MACE-MPA-0 (machine-learned potential) run on K4OI2 (space group I4/mmm) finished: volume = 36 Å3/atom
DFT-PBE run on B20 NiSi (space group P2_13), (001) surface plane, t_film = 4.5 Å finished: mean nearest-neighbour distance = 2.300 Å, slab thickness between the outermost nuclei = 2.853 Å, separation of the closest pair of atoms = 2.282 Å